Calculated properties

With r²SCAN, we obtain for interstitial F neighboring a B substitutional on Si in 4H-carborundum (4H polytype, charge 0, Cs symmetry, atom: the defect's F, with 1 C and 1 B as neighbours) (remark: the structure may be metastable in r2SCAN) an Einstein frequency along the stiffest axis (all other atoms fixed) of 703 1/cm, an Einstein-oscillator wavenumber ν̃_E for one atom vibrating along its second-stiffest axis in an otherwise rigid lattice of 320 1/cm and an Einstein-oscillator wavenumber ν̃_E for one atom vibrating along its axis of smallest force constant in an otherwise rigid lattice of 181 1/cm.
Calculations on a Si antisite on the N site in beta-trisilicon tetranitride in P6$_3$/m (charge +2, C1 but nearly C3 symmetry, atom: the defect's Si, with 1 N and 3 Si as neighbours) with RPBE at r2SCAN's lattice yield an Einstein frequency along the stiffest axis (all other atoms fixed) of 465 1/cm.
Calculations on a S substitutional on O in monoclinic hafnium dioxide in P2$_1$/c (charge 0, at a 3-fold site of O, C1 symmetry, atom: the defect's S, with 3 Hf and 5 O as neighbours) with HSE06 at r2SCAN's lattice yield an Einstein frequency along the stiffest axis (all other atoms fixed) of 520 1/cm.
Calculations on interstitial O neighboring interstitial F in elemental silicon (charge +1, C1 but nearly Cs symmetry, atom: the defect's F, with 2 Si as neighbours) with r²SCAN yield an Einstein frequency along the stiffest axis (all other atoms fixed) of 543 1/cm, an Einstein-oscillator wavenumber ν̃_E for one atom vibrating along its second-stiffest axis in an otherwise rigid lattice of 303 1/cm and an Einstein-oscillator wavenumber ν̃_E for one atom vibrating along its axis of smallest force constant in an otherwise rigid lattice of 147 1/cm.